| Formula | Symmetry | System | Functional | EA [eV] |
|---|---|---|---|---|
| monoclinic CaSe$_{2}$O$_{5}$(001) surface | #15 | d$_{slab}$ = 5.4 Å | HISS | 1.9 |